First-principles data

r2SCAN predicts that the (11-20) surface of Mg2InN in R-3m (6.4 Å film) has a work function of 3.63 eV. r2SCAN gives a (001)-oriented AgCl₂Cs surface in #63 (8.3 Å thick film) a mean distance to the nearest neighbour of 2.791 Å, a distance between the film's outermost nuclei of 5.948 Å and a shortest distance between two atoms of 2.516 Å. HSE06 gives a Hf atom occupying a Ti lattice site (site 1 of 5) in titanium aluminide (TiAl) in #156 (1 of 20 replaced) a substitution energy of 0.24 eV. r2SCAN gives a neutral H vacancy (site 1 of 4) in Cs2NH5 in Cm (32-atom cell) a computed widest gap near the Fermi level of 2.274 eV and a computed gap between filled and empty levels of 0.804 eV. r2SCAN gives a (100)-oriented Ge₃Ru₄V surface in #139 (6.3 Å thick film) a computed band gap of 0.00 eV. r2SCAN predicts that Ga₂MoTa₂ in #127 has a volume of 16.0 Å³ per atom. r2SCAN predicts that ScMnRh2 in Fm-3m has a density of states within about 0.4 eV of the Fermi level of 0.413 states/eV per atom, a spin polarisation near the Fermi level of 21.37 % and a largest spin moment on one atom of 4.037 μB. As measured, undoped AgGaS2 (chalcopyrite, I-42d) has a band gap of 2.63 eV (direct). r2SCAN predicts that a Cu atom occupying an Ag lattice site in tetragonal silver gallium sulfide (1 of 8 replaced) has a computed widest gap near the Fermi level of 1.366 eV and a computed gap between filled and empty levels of 1.366 eV. r2SCAN gives a Ba atom occupying a Ca lattice site in cubic calcium metasilicate perovskite in #221 (1 of 8 replaced) a substitution energy of 2.24 eV. HSEsol gives a (110)-oriented B₂CS surface in #122 (7.3 Å thick film) an ionization potential of 5.52 eV. r2SCAN predicts that Se substituting for P (next to 3 Ca and 4 Zn) in Ca2Zn2P3 in P-1 (1 in 12) has a lattice constant a of 4.069 Å, a lattice constant b of 7.837 Å, a lattice constant c of 9.413 Å, a mean distance from the doped site to its 7 nearest neighbours of 2.782 Å and a change in volume per atom of 1.384 %. HSE06 predicts that AsGe₂Pd₆ in #157 has a density of states within about 0.4 eV of the Fermi level of 0.187 states/eV per atom. PBEsol gives a (112̄0)-oriented FePd₃ surface in #166 (6.8 Å thick film) a work function of 4.58 eV. PBEsol predicts that Cs₂F₆Tc in #164 has a density of states within about 0.4 eV of the Fermi level of 0.932 states/eV per atom. PBEsol+D3(BJ) gives the (010) surface of K2BaCd2Te4 in C2/m (9.2 Å film) an electron affinity of 2.70 eV. HSE06+D3(BJ) predicts that a Ga atom occupying a Sn lattice site (next to 2 S and 4 Se) in GeS₃Se₅Sn₃ in #6 (1 of 6 replaced) (remark: doubtful) has a computed widest gap near the Fermi level of 0.801 eV. LDA+U predicts that the (001) surface of Ni2PtF8 in C2/m (12.5 Å film) (remark: not the ground state) has a largest spin moment on one atom of 1.790 μB. GAM predicts that the (001) surface of Ni5Ga6 in Immm (17.8 Å film) has a density of states within about 0.2 eV of the Fermi level of 0.437 states/eV per atom. r2SCAN predicts that a (010)-oriented Ga₂O₇Si₂ surface in #14 (14.1 Å thick film) has an electron affinity of 4.59 eV. PBEsol predicts that a neutral Bi-on-Ga antisite (12-fold site) in Sr5Ga5Bi in P-6m2 (33-atom cell) has a density of states within about 0.4 eV of the Fermi level of 0.407 states/eV per atom. PBEsol predicts that P substituting for C in Mn3ZnC in Pm-3m (14.3% P) has a lattice constant a of 3.831 Å, a mean distance from the doped site to its 6 nearest neighbours of 2.106 Å and a change in volume per atom of 3.912 %. OFR2 predicts that Cd₄LaSr₃ in #123 has a density of states within about 0.4 eV of the Fermi level of 0.820 states/eV per atom. r2SCAN predicts that a neutral missing Ge atom (site 2 of 4) in Ge₂Sn₃ in #5 (30 atoms/cell) has a mean outward shift of the defect site's first shell of neighbours of -0.401 Å and a largest shift of a host atom of 0.541 Å. HSE06 gives the (0001) surface of MnPt3Sb8 in R-3 (7.4 Å film) (remark: not the ground state) a density of states within about 0.2 eV of the Fermi level of 0.433 states/eV per atom, a spin polarisation near the Fermi level of -6.71 % and a largest spin moment on one atom of 3.560 μB. MGGAC predicts that neutral antisite Se on the Ag sublattice in Ag₂SbSeTe₂ in #8 (36 atoms/cell) (remark: doubtful: the average over energy may be far from the value at the Fermi level itself, and can even change the other way) has a density of states within about 0.4 eV of the Fermi level of 0.524 states/eV per atom. r2SCAN predicts that Fe₄Ni₅Pt₃ in #123 has a density of states within about 0.4 eV of the Fermi level of 0.786 states/eV per atom, a spin polarisation near the Fermi level of -64.01 % and a largest spin moment on one atom of 3.136 μB. PET-MAD-S 1.6 (machine-learned potential) predicts that a Si atom occupying a P lattice site (site 3 of 4) in AsIn₄P₂Sb in #8 (1 of 8 replaced) has a substitution energy of 1.41 eV. HSE06 gives a (110)-oriented O₄TiV surface in #51 (7.9 Å thick film) a net magnetic moment of 0.17 μB per atom. EAM (force field) gives CoFeNi₁₀Pd₄ in #12 a shear modulus (Hill average) of 40.69 GPa, a Young's modulus (Hill average) of 112.5 GPa, a highest zone-centre vibration of the computed cell of 300.8 cm⁻¹, an energy of mixing from CoPd2Ni5 and FePd2Ni5 in the Immm structure of -0.394 meV/atom, a Poisson's ratio (Hill average) of 0.382 and a longitudinal speed of sound in a polycrystal of 4.738 km/s. r2SCAN gives a Mo atom occupying a Hf lattice site in Al₃Hf₂Ni in #194 (1 of 12 replaced) a substitution energy of 0.41 eV. r2SCAN gives AlLiNiSc in #44 a volume of 14.5 Å³ per atom. LDA gives Ag₈AuIn₃ in #156 (remark: doubtful) a density of states within about 0.4 eV of the Fermi level of 0.257 states/eV per atom.